Calculated properties

formula, case, theory, shortest nonbonded distance from adsorbate H to surface As [Å], largest change in C-O bond length on adsorption [Å], largest change in O-H bond length on adsorption [Å], largest change in C-H bond length on adsorption [Å]
"acetic acid adsorbed on GaAs(100)-(2×2), ending in As dimers with one H each", "coverage 0.78 per nm², intact", r²SCAN+rVV10, 2.37, -0.021, 0.019, 0.006